compound  symmetry  system  functional  remark  result
CaCuPN  P4/nmm  -  GGA-PBEsol  without LO-TO splitting  highest Γ-point phonon frequency 957 cm⁻¹
MgZn2In2Se6  P1  -  GGA-PBEsol  doubtful  static dielectric constant ε0 10.8
LaIr3Zn2  P6/mmm  -  HSE06  -  calculated VBM–CBM gap 0.00 eV
ordered BaS0.5Te0.5  R3m  -  r²SCAN  -  calculated Eg^dir 2.281 eV
KInSi2O6  C2/c  -  AK13  -  one-third of the trace of the high-frequency dielectric tensor 2.735; n_avg (long-wavelength limit, mean over directions) 1.654
BaSrCuO2Se  I4/mmm  +1.5% (001) biaxial strain  r²SCAN  -  V/N 19.4 Å³ per atom
Mo4PdSi5  P4/mmm  on the lattice of Ru4PdSi5  HSE06  doubtful  mean density of states in a window of roughly ±0.2 eV centred on EF 0.709 states/eV per atom
ordered Hg0.5Zn0.5Te0.25S0.75  Cm  -  GGA-PBEsol  without LO-TO splitting  highest Γ-point phonon frequency 301 cm⁻¹